Task: estimate the LDA result for In2GaAlO6 (Cm) (remark: doubtful).
Answer: hole mass (harmonic mean over directions) 3.412 m_e

Q: What does PBE give for ordered Sn$_{0.5}$Si$_{0.5}$O$_2$ (Cc, monoclinic) (remark: doubtful)?
A: The hole mass (harmonic mean over directions) is 8.117 m_e.

Q: What does PBE give for Hf1 S4 Sn1 (Pmmn, orthorhombic)?
A: The hole mass (harmonic mean over directions) is 0.532 m_e.

Q: What does LDA give for zinc chromite (I4$_1$/amd, tetragonal) (+0.75% equibiaxial strain in (001))?
A: The hole mass (harmonic mean over directions) is 2.268 m_e and the largest spin moment on one atom is 2.562 μB.

Task: estimate the PBEsol result for BaSrTi2O6 (P4/mmm) (+3.6% biaxial strain in the (110) plane, other dimensions held) (remark: doubtful).
Answer: hole mass (harmonic mean over directions) 1.173 m_e

Task: estimate the PBEsol result for YScAl2N4 (P2/m).
Answer: hole mass (harmonic mean over directions) 0.457 m_e

Q: What does rSCAN give for H1 O1 (P4$_1$2$_1$2, tetragonal)?
A: The hole mass (harmonic mean over directions) is 5.387 m_e.

Q: What does r2SCAN give for La2 Lu1 O7 Ta1 (Cmmm, orthorhombic) (remark: doubtful)?
A: The hole mass (harmonic mean over directions) is 1.509 m_e.

Task: estimate the LDA result for ordered Cd$_{0.25}$Zn$_{0.75}$Te (P3m1, trigonal) (-1.2% equibiaxial strain in (0001)).
Answer: hole mass (harmonic mean over directions) 0.212 m_e

Task: estimate the PBEsol result for Hf1 O6 Ti1 Zr1 (P3m1, trigonal).
Answer: hole mass (harmonic mean over directions) 0.703 m_e

Task: estimate the PBEsol+D3 result for zinc-blende silicon carbide (+0.5% equibiaxial strain in (001)).
Answer: hole mass (harmonic mean over directions) 0.592 m_e, energy relative to the unstrained cell 0.707 meV/atom and mean in-plane stress, positive in tension 2.145 GPa
When unstrained SiC (3C, F-43m) is measured, the hole mass is 0.45 m_e.

Q: What does GFN1-xTB (tight binding) give for 3R-MoSe2 (R3m) (-1.5% biaxial strain in the (0001) plane) (remark: doubtful: it relaxed to a cell whose proportions differ from the given one's by over 8%)?
A: The hole mass (harmonic mean over directions) is 1.471 m_e, the energy relative to the unstrained cell is 4.466 meV/atom and the mean in-plane stress, positive in tension is -2.436 GPa.
Experimentally, MoSe2 (phase not stated) has a hole mass of 0.67 m_e (monolayer, spin-resolved, lighter of two spin-split valence bands).

Task: estimate the PBEsol result for monoclinic HfO2 (P21/c) (+2.4% biaxial strain in the (001) plane, other dimensions held) (remark: doubtful).
Answer: hole mass (harmonic mean over directions) 2.318 m_e

Q: What does RPBE give for Mg1 Se3 Zn2 (Imm2, orthorhombic)?
A: The hole mass (harmonic mean over directions) is 0.345 m_e.

Task: estimate the RPBE result for Li1 Na1 Nb2 O6 (R3, rhombohedral) (at 12 GPa) (remark: doubtful).
Answer: hole mass (harmonic mean over directions) 2.422 m_e

Q: What does PBE give for ScGaN2 (R-3m)?
A: The hole mass (harmonic mean over directions) is 0.672 m_e.